{"compound": "BaSi6N8", "space_group": "Imm2", "system": "+3.6% shear strain between [001] and [010]", "method": "GGA-PBEsol", "mh* (harmonic average over directions) [m_0]": 1.765, "ΔE vs. the undeformed cell [meV per atom]": 3.610, "shear stress component [GPa]": 2.704}